Calculated properties

compound, space group, case, theory, remark, result, experiment
CePtPO, P4/nmm, external pressure of 4 GPa, SCAN+rVV10, -, average DOS within approximately ±0.2 eV of the Fermi level 0.941 states/eV per atom, -
HfN, F-43m, -, GGA-PBEsol, -, average DOS within approximately ±0.2 eV of the Fermi level 0.317 states/eV per atom; polycrystalline shear modulus in the Voigt-Reuss-Hill approximation 85.72 GPa; Hill Young's modulus E_H 226.1 GPa; energy difference ΔE with respect to the P63/mmc phase 328.1 meV atom⁻¹; ν_VRH 0.319; polycrystalline longitudinal sound velocity 5.393 km s⁻¹, "HfN (cubic, Fm-3m): shear modulus 202 GPa, Poisson's ratio 0.25; HfN (rock salt, Fm-3m): Young's modulus 498 GPa (orientation average from single-crystal elastic constants)"
Fe4SnC2Se, P-6m2, -, r²SCAN, -, average DOS within approximately ±0.2 eV of the Fermi level 0.669 states/eV per atom; spin polarisation in the vicinity of the Fermi level -31.17 %; largest local magnetic moment (spin contribution) 2.727 Bohr magnetons, -
MgHf4Co5, P4/mmm, -, r²SCAN, -, average DOS within approximately ±0.2 eV of the Fermi level 0.971 states/eV per atom, -
CrMoO6, P4/mmm, at 2.5 GPa, DFT-LDA, -, average DOS within approximately ±0.2 eV of the Fermi level 0.480 states/eV per atom, -
RhCo4Ga5, P4/mmm, uniaxial strain ε = -1% along [001], HSE, -, average DOS within approximately ±0.2 eV of the Fermi level 0.315 states/eV per atom; spin polarisation in the vicinity of the Fermi level -17.65 %; largest local magnetic moment (spin contribution) 1.185 Bohr magnetons, -
AlGeSb, P-3m1, -, DFT-LDA, -, average DOS within approximately ±0.2 eV of the Fermi level 0.079 states/eV per atom, -
Cu2Ge3Se5, R-3m, -, rev-vdW-DF2, -, average DOS within approximately ±0.2 eV of the Fermi level 0.293 states/eV per atom, -
TaNbCo5Ni, P4/mmm, -, HSE12s, -, average DOS within approximately ±0.2 eV of the Fermi level 0.359 states/eV per atom, -
MnFeSe2, P-4m2, -, DFT-LDA, -, average DOS within approximately ±0.2 eV of the Fermi level 0.906 states/eV per atom; average band velocity magnitude at E_F 2.347 10⁵ m/s; spin polarisation in the vicinity of the Fermi level 4.20 %; largest local magnetic moment (spin contribution) 1.707 Bohr magnetons, -
Ru3Ni2Cu, P4mm, -1.5% isotropic strain within the (001) plane, DFT-LDA, -, average DOS within approximately ±0.2 eV of the Fermi level 1.232 states/eV per atom, -
Au2Ag6Bi, Immm, external pressure of 1.5 GPa, GGA-PBEsol, "doubtful: the k-mesh, or the interpolation on it, may be too coarse", average DOS within approximately ±0.2 eV of the Fermi level 0.247 states/eV per atom, -
Sr4Au3Sb, I4/mmm, -1% biaxial strain in the (001) plane, BLYP, -, average DOS within approximately ±0.2 eV of the Fermi level 0.585 states/eV per atom, -
TiTaSe4, C2/m, -, rev-vdW-DF2, -, average DOS within approximately ±0.2 eV of the Fermi level 0.465 states/eV per atom, -
HfTiNi4Si4, Cmmm, -, r²SCAN, -, average DOS within approximately ±0.2 eV of the Fermi level 0.660 states/eV per atom, -
Ta2Ir, I4/mmm, uniaxial strain ε = +1% along [001], MN12-L, -, average DOS within approximately ±0.2 eV of the Fermi level 0.915 states/eV per atom; average band velocity magnitude at E_F 3.903 10⁵ m/s, -
HfTiRh6, P4/mmm, -, GGA-PBEsol, -, average DOS within approximately ±0.2 eV of the Fermi level 0.915 states/eV per atom, -
Sc3Ru2Ga, P4/mmm, +1% isotropic strain within the (001) plane, GGA-PBEsol, -, average DOS within approximately ±0.2 eV of the Fermi level 0.500 states/eV per atom; E_strained − E_unstrained 2.390 meV atom⁻¹; mean in-plane stress σ_∥ (positive = tensile) 1.986 GPa, -
Mn2Al3Ga3, C222, -, HSE, -, average DOS within approximately ±0.2 eV of the Fermi level 0.330 states/eV per atom; spin polarisation in the vicinity of the Fermi level -8.52 %; largest local magnetic moment (spin contribution) 3.576 Bohr magnetons, -
CoZn6Pd, P4/mmm, external pressure of 5 GPa, r²SCAN, -, average DOS within approximately ±0.2 eV of the Fermi level 0.461 states/eV per atom, -
CrCo, Pnma, external pressure of 5 GPa, GGA-PBEsol, -, average DOS within approximately ±0.2 eV of the Fermi level 1.138 states/eV per atom, -
LaMnPdSb2, P4/nmm, -, r²SCAN, -, average DOS within approximately ±0.2 eV of the Fermi level 0.353 states/eV per atom; spin polarisation in the vicinity of the Fermi level 34.58 %; largest local magnetic moment (spin contribution) 3.792 Bohr magnetons, -
MoRu3Ni2, Amm2, uniaxial strain ε = +1% along [100], GGA-PBEsol, -, average DOS within approximately ±0.2 eV of the Fermi level 1.040 states/eV per atom; E_strained − E_unstrained 1.660 meV atom⁻¹; applied uniaxial stress (σ > 0 for tension) 4.365 GPa, -
AuCd-type MoPt, -, uniaxial strain ε = -1% along [100], MS0, -, average DOS within approximately ±0.2 eV of the Fermi level 0.598 states/eV per atom; average band velocity magnitude at E_F 4.188 10⁵ m/s; E_strained − E_unstrained 2.631 meV atom⁻¹; applied uniaxial stress (σ > 0 for tension) -5.692 GPa, -
Cu2NiSn, P4/mmm, uniaxial strain ε = -4.5% along [110], r²SCAN, -, average DOS within approximately ±0.2 eV of the Fermi level 0.390 states/eV per atom; average band velocity magnitude at E_F 7.796 10⁵ m/s; E_strained − E_unstrained 18.68 meV atom⁻¹; applied uniaxial stress (σ > 0 for tension) -11.19 GPa, -
RuCu2O5, I4mm, -, r²SCAN-L, -, average DOS within approximately ±0.2 eV of the Fermi level 0.233 states/eV per atom, -
CsLaTa2O6, Fm-3m, -, GGA-PBEsol, -, average DOS within approximately ±0.2 eV of the Fermi level 0.294 states/eV per atom; polycrystalline shear modulus in the Voigt-Reuss-Hill approximation 90.05 GPa; Hill Young's modulus E_H 235.5 GPa; elastic stiffness constant C11 387.9 GPa; elastic stiffness constant C12 112.3 GPa; elastic stiffness constant C44 67.29 GPa, -
Rh8Fe, I4/mmm, -, r²SCAN, -, average DOS within approximately ±0.2 eV of the Fermi level 1.191 states/eV per atom; spin polarisation in the vicinity of the Fermi level 20.74 %; largest local magnetic moment (spin contribution) 3.153 Bohr magnetons, -
LaPd2Sb, Fm-3m, -, HSE, -, average DOS within approximately ±0.2 eV of the Fermi level 0.203 states/eV per atom; average band velocity magnitude at E_F 5.651 10⁵ m/s, -
PdNiGe2, P2_1/m, uniaxial strain ε = -1.2% along [001], TASK, -, average DOS within approximately ±0.2 eV of the Fermi level 0.301 states/eV per atom, -
Mn2CuGaN, P4/mmm, -, WC, not the ground state, average DOS within approximately ±0.2 eV of the Fermi level 0.643 states/eV per atom; spin polarisation in the vicinity of the Fermi level -24.77 %; largest local magnetic moment (spin contribution) 2.970 Bohr magnetons, -
W5Ta4Co, P4/mmm, -, GGA-PBEsol, -, average DOS within approximately ±0.2 eV of the Fermi level 0.695 states/eV per atom; spin polarisation in the vicinity of the Fermi level -5.48 %; largest local magnetic moment (spin contribution) 1.082 Bohr magnetons, -